Calculated properties

Compound	Space group	Method	Calculated band gap [eV]
AgGa2Al intermetallic	P3m1	r2SCAN meta-GGA	0.00
CsPdSe	C2/m	HSE06 hybrid DFT	0.00
barium aluminum sulfide (Ba5Al2S8)	Cmce	HSE06 hybrid DFT	3.65
cesium magnesium nickel chloride (Cs2MgNiCl6)	P-3m1	HSE06 hybrid DFT	4.52